Computed values

SrLa2ZnO5 (space group P4/ncc) / a learned potential, harmonic, on a structure that the potential relaxed and DFT didn't / lowest zone-center optical phonon frequency (MLIP, imaginary shown as negative) 49 cm^-1 / ω_max(Γ) (MLIP, no LO-TO splitting) 677 cm^-1 / lowest vibrational wavenumber among modes that double the unit cell (machine-learned force field, negative when imaginary) 36 cm^-1 / frequency of the most unstable phonon mode with a machine-learned interatomic potential (negative, or 0 if all modes are stable) 0 cm^-1 / phonon ω_max (MLIP) 677 cm^-1 / average phonon frequency from a machine-learning interatomic potential 262 cm^-1
AuSnF3 (space group P-1) / PET-MAD, harmonic, on a structure that the potential relaxed and DFT didn't / lowest zone-center optical phonon frequency (MLIP, imaginary shown as negative) 6 cm^-1 / ω_max(Γ) (MLIP, no LO-TO splitting) 590 cm^-1 / lowest vibrational wavenumber among modes that double the unit cell (machine-learned force field, negative when imaginary) 3 cm^-1 / frequency of the most unstable phonon mode with a machine-learned interatomic potential (negative, or 0 if all modes are stable) 0 cm^-1 / phonon ω_max (MLIP) 596 cm^-1 / average phonon frequency from a machine-learning interatomic potential 218 cm^-1
F₂NbTe (space group #71) / PET-MAD, harmonic, on a structure that the potential relaxed and DFT didn't / lowest zone-center optical phonon frequency (MLIP, imaginary shown as negative) 68 cm^-1 / ω_max(Γ) (MLIP, no LO-TO splitting) 479 cm^-1 / lowest vibrational wavenumber among modes that double the unit cell (machine-learned force field, negative when imaginary) -32 cm^-1 / frequency of the most unstable phonon mode with a machine-learned interatomic potential (negative, or 0 if all modes are stable) -32 cm^-1 / phonon ω_max (MLIP) 512 cm^-1
LaSbTe₃ (space group #63) / PET-MAD, harmonic, on a structure that the potential relaxed and DFT didn't / lowest zone-center optical phonon frequency (MLIP, imaginary shown as negative) 28 cm^-1 / ω_max(Γ) (MLIP, no LO-TO splitting) 148 cm^-1 / lowest vibrational wavenumber among modes that double the unit cell (machine-learned force field, negative when imaginary) 26 cm^-1 / frequency of the most unstable phonon mode with a machine-learned interatomic potential (negative, or 0 if all modes are stable) 0 cm^-1 / phonon ω_max (MLIP) 164 cm^-1 / average phonon frequency from a machine-learning interatomic potential 89 cm^-1
GeMoO₅ (space group #2) / PET-MAD, harmonic, on a structure that the potential relaxed and DFT didn't / lowest zone-center optical phonon frequency (MLIP, imaginary shown as negative) 33 cm^-1 / ω_max(Γ) (MLIP, no LO-TO splitting) 970 cm^-1 / lowest vibrational wavenumber among modes that double the unit cell (machine-learned force field, negative when imaginary) 15 cm^-1 / frequency of the most unstable phonon mode with a machine-learned interatomic potential (negative, or 0 if all modes are stable) 0 cm^-1 / phonon ω_max (MLIP) 986 cm^-1 / average phonon frequency from a machine-learning interatomic potential 415 cm^-1
HfMoSnTe₆ (space group #1) / PET-MAD, harmonic, on a structure that the potential relaxed and DFT didn't / lowest zone-center optical phonon frequency (MLIP, imaginary shown as negative) 1 cm^-1 / ω_max(Γ) (MLIP, no LO-TO splitting) 287 cm^-1 / lowest vibrational wavenumber among modes that double the unit cell (machine-learned force field, negative when imaginary) -1 cm^-1 / phonon ω_max (MLIP) 287 cm^-1
AlO₆SnTa (space group #150) / PET-MAD, harmonic, on a structure that the potential relaxed and DFT didn't / lowest zone-center optical phonon frequency (MLIP, imaginary shown as negative) 107 cm^-1 / ω_max(Γ) (MLIP, no LO-TO splitting) 825 cm^-1 / lowest vibrational wavenumber among modes that double the unit cell (machine-learned force field, negative when imaginary) 77 cm^-1 / frequency of the most unstable phonon mode with a machine-learned interatomic potential (negative, or 0 if all modes are stable) 0 cm^-1 / phonon ω_max (MLIP) 852 cm^-1 / average phonon frequency from a machine-learning interatomic potential 413 cm^-1
Rh2GeS5 (space group P2/m) / PET-MAD, harmonic, on a structure that the potential relaxed and DFT didn't / lowest zone-center optical phonon frequency (MLIP, imaginary shown as negative) 59 cm^-1 / ω_max(Γ) (MLIP, no LO-TO splitting) 438 cm^-1 / lowest vibrational wavenumber among modes that double the unit cell (machine-learned force field, negative when imaginary) -9 cm^-1 / phonon ω_max (MLIP) 442 cm^-1
Ta4N (space group C2/m) / PET-MAD, harmonic, on a structure that the potential relaxed and DFT didn't / lowest zone-center optical phonon frequency (MLIP, imaginary shown as negative) 101 cm^-1 / ω_max(Γ) (MLIP, no LO-TO splitting) 671 cm^-1 / lowest vibrational wavenumber among modes that double the unit cell (machine-learned force field, negative when imaginary) 61 cm^-1 / frequency of the most unstable phonon mode with a machine-learned interatomic potential (negative, or 0 if all modes are stable) 0 cm^-1 / phonon ω_max (MLIP) 683 cm^-1 / average phonon frequency from a machine-learning interatomic potential 217 cm^-1
MgMoO₆Pt (space group #2) / PET-MAD, harmonic, on a structure that the potential relaxed and DFT didn't / lowest zone-center optical phonon frequency (MLIP, imaginary shown as negative) 35 cm^-1 / ω_max(Γ) (MLIP, no LO-TO splitting) 892 cm^-1 / lowest vibrational wavenumber among modes that double the unit cell (machine-learned force field, negative when imaginary) 14 cm^-1 / frequency of the most unstable phonon mode with a machine-learned interatomic potential (negative, or 0 if all modes are stable) 0 cm^-1 / phonon ω_max (MLIP) 917 cm^-1 / average phonon frequency from a machine-learning interatomic potential 401 cm^-1
AsO₄W (space group #12) / PET-MAD, harmonic, on a structure that the potential relaxed and DFT didn't / lowest zone-center optical phonon frequency (MLIP, imaginary shown as negative) 45 cm^-1 / ω_max(Γ) (MLIP, no LO-TO splitting) 920 cm^-1 / lowest vibrational wavenumber among modes that double the unit cell (machine-learned force field, negative when imaginary) 9 cm^-1 / frequency of the most unstable phonon mode with a machine-learned interatomic potential (negative, or 0 if all modes are stable) 0 cm^-1 / phonon ω_max (MLIP) 993 cm^-1 / average phonon frequency from a machine-learning interatomic potential 355 cm^-1
Bi₄NiY₂ (space group #115) / PET-MAD, harmonic, on a structure that the potential relaxed and DFT didn't / lowest zone-center optical phonon frequency (MLIP, imaginary shown as negative) 33 cm^-1 / ω_max(Γ) (MLIP, no LO-TO splitting) 182 cm^-1 / lowest vibrational wavenumber among modes that double the unit cell (machine-learned force field, negative when imaginary) 16 cm^-1 / frequency of the most unstable phonon mode with a machine-learned interatomic potential (negative, or 0 if all modes are stable) 0 cm^-1 / phonon ω_max (MLIP) 183 cm^-1 / average phonon frequency from a machine-learning interatomic potential 94 cm^-1
Bi₂O₃ (space group #14) / a learned potential, harmonic, on a structure that the potential relaxed and DFT didn't / lowest zone-center optical phonon frequency (MLIP, imaginary shown as negative) 33 cm^-1 / ω_max(Γ) (MLIP, no LO-TO splitting) 594 cm^-1 / lowest vibrational wavenumber among modes that double the unit cell (machine-learned force field, negative when imaginary) 4 cm^-1 / frequency of the most unstable phonon mode with a machine-learned interatomic potential (negative, or 0 if all modes are stable) 0 cm^-1 / phonon ω_max (MLIP) 631 cm^-1 / average phonon frequency from a machine-learning interatomic potential 242 cm^-1
La₂NbO₅ (space group #12) / PET-MAD, harmonic, on a structure that the potential relaxed and DFT didn't / lowest zone-center optical phonon frequency (MLIP, imaginary shown as negative) 99 cm^-1 / ω_max(Γ) (MLIP, no LO-TO splitting) 680 cm^-1 / lowest vibrational wavenumber among modes that double the unit cell (machine-learned force field, negative when imaginary) 53 cm^-1 / frequency of the most unstable phonon mode with a machine-learned interatomic potential (negative, or 0 if all modes are stable) 0 cm^-1 / phonon ω_max (MLIP) 680 cm^-1 / average phonon frequency from a machine-learning interatomic potential 289 cm^-1
Bi2SbSe5 (space group P2/m) / PET-MAD, harmonic, on a structure that the potential relaxed and DFT didn't / lowest zone-center optical phonon frequency (MLIP, imaginary shown as negative) -26 cm^-1 / ω_max(Γ) (MLIP, no LO-TO splitting) 275 cm^-1 / lowest vibrational wavenumber among modes that double the unit cell (machine-learned force field, negative when imaginary) -44 cm^-1 / frequency of the most unstable phonon mode with a machine-learned interatomic potential (negative, or 0 if all modes are stable) -44 cm^-1 / phonon ω_max (MLIP) 275 cm^-1
C₆F₃₆P₂Sr (space group #148) / a learned potential, harmonic, on a structure that the potential relaxed and DFT didn't / lowest zone-center optical phonon frequency (MLIP, imaginary shown as negative) 11 cm^-1 / ω_max(Γ) (MLIP, no LO-TO splitting) 1356 cm^-1 / lowest vibrational wavenumber among modes that double the unit cell (machine-learned force field, negative when imaginary) 12 cm^-1 / frequency of the most unstable phonon mode with a machine-learned interatomic potential (negative, or 0 if all modes are stable) 0 cm^-1 / phonon ω_max (MLIP) 1363 cm^-1 / average phonon frequency from a machine-learning interatomic potential 489 cm^-1
PdSi₆ (space group #63) / PET-MAD, harmonic, on a structure that the potential relaxed and DFT didn't / lowest zone-center optical phonon frequency (MLIP, imaginary shown as negative) 15 cm^-1 / ω_max(Γ) (MLIP, no LO-TO splitting) 508 cm^-1 / lowest vibrational wavenumber among modes that double the unit cell (machine-learned force field, negative when imaginary) 7 cm^-1 / frequency of the most unstable phonon mode with a machine-learned interatomic potential (negative, or 0 if all modes are stable) 0 cm^-1 / phonon ω_max (MLIP) 508 cm^-1 / average phonon frequency from a machine-learning interatomic potential 301 cm^-1
Ga₂S₅Ti (space group #11) / PET-MAD, harmonic, on a structure that the potential relaxed and DFT didn't / lowest zone-center optical phonon frequency (MLIP, imaginary shown as negative) 6 cm^-1 / ω_max(Γ) (MLIP, no LO-TO splitting) 434 cm^-1 / lowest vibrational wavenumber among modes that double the unit cell (machine-learned force field, negative when imaginary) -12 cm^-1 / frequency of the most unstable phonon mode with a machine-learned interatomic potential (negative, or 0 if all modes are stable) -12 cm^-1 / phonon ω_max (MLIP) 434 cm^-1
Ag₅BiS₃Se (space group #4) / PET-MAD, harmonic, on a structure that the potential relaxed and DFT didn't / lowest zone-center optical phonon frequency (MLIP, imaginary shown as negative) 18 cm^-1 / ω_max(Γ) (MLIP, no LO-TO splitting) 271 cm^-1 / lowest vibrational wavenumber among modes that double the unit cell (machine-learned force field, negative when imaginary) 12 cm^-1 / phonon ω_max (MLIP) 272 cm^-1
AgS₂Sb (space group #166) / a learned potential, harmonic, on a structure that the potential relaxed and DFT didn't / lowest zone-center optical phonon frequency (MLIP, imaginary shown as negative) 11 cm^-1 / ω_max(Γ) (MLIP, no LO-TO splitting) 259 cm^-1 / lowest vibrational wavenumber among modes that double the unit cell (machine-learned force field, negative when imaginary) -101 cm^-1 / frequency of the most unstable phonon mode with a machine-learned interatomic potential (negative, or 0 if all modes are stable) -101 cm^-1 / phonon ω_max (MLIP) 276 cm^-1
Mg2Sc2O5 (space group Cmcm) / PET-MAD, harmonic, on a structure that the potential relaxed and DFT didn't / lowest zone-center optical phonon frequency (MLIP, imaginary shown as negative) 75 cm^-1 / ω_max(Γ) (MLIP, no LO-TO splitting) 703 cm^-1 / lowest vibrational wavenumber among modes that double the unit cell (machine-learned force field, negative when imaginary) 47 cm^-1 / frequency of the most unstable phonon mode with a machine-learned interatomic potential (negative, or 0 if all modes are stable) 0 cm^-1 / phonon ω_max (MLIP) 730 cm^-1 / average phonon frequency from a machine-learning interatomic potential 375 cm^-1
InVTe3 (space group P21/m) / PET-OMat, harmonic, on a structure that the potential relaxed and DFT didn't / lowest zone-center optical phonon frequency (MLIP, imaginary shown as negative) 27 cm^-1 / ω_max(Γ) (MLIP, no LO-TO splitting) 246 cm^-1 / lowest vibrational wavenumber among modes that double the unit cell (machine-learned force field, negative when imaginary) 13 cm^-1 / frequency of the most unstable phonon mode with a machine-learned interatomic potential (negative, or 0 if all modes are stable) 0 cm^-1 / phonon ω_max (MLIP) 246 cm^-1 / average phonon frequency from a machine-learning interatomic potential 118 cm^-1
O₅Sc₂Zn₂ (space group #7) / PET-MAD, harmonic, on a structure that the potential relaxed and DFT didn't / lowest zone-center optical phonon frequency (MLIP, imaginary shown as negative) 39 cm^-1 / ω_max(Γ) (MLIP, no LO-TO splitting) 680 cm^-1 / lowest vibrational wavenumber among modes that double the unit cell (machine-learned force field, negative when imaginary) 18 cm^-1 / frequency of the most unstable phonon mode with a machine-learned interatomic potential (negative, or 0 if all modes are stable) 0 cm^-1 / phonon ω_max (MLIP) 715 cm^-1 / average phonon frequency from a machine-learning interatomic potential 344 cm^-1
AgAsCu₂O₄ (space group #114) / PET-MAD, harmonic, on a structure that the potential relaxed and DFT didn't / lowest zone-center optical phonon frequency (MLIP, imaginary shown as negative) -30 cm^-1 / ω_max(Γ) (MLIP, no LO-TO splitting) 773 cm^-1 / lowest vibrational wavenumber among modes that double the unit cell (machine-learned force field, negative when imaginary) -24 cm^-1 / frequency of the most unstable phonon mode with a machine-learned interatomic potential (negative, or 0 if all modes are stable) -30 cm^-1 / phonon ω_max (MLIP) 778 cm^-1